Computed values

Calculations on the (112̄0) KCdSbCl₆ surface [P312] (slab thickness = 3.4 Å) with r2SCAN yield an E_vac − E_CBM of 4.24 eV. Calculations on the (100) LiFeCl₄ surface [I4̄] (slab thickness = 11.1 Å) with LDA yield an E_vac − E_CBM of 6.60 eV. With r²SCAN+D3(BJ)+SOC, we obtain for the (010) surface of Ga5AlN3Sb3 [Cm] (11.1 Å film) an E_vac − E_CBM of 3.89 eV. With PBEsol, we obtain for the (110) KTlSe₃ surface [Cmc2₁] (slab thickness = 6.0 Å) an E_vac − E_CBM of 3.10 eV.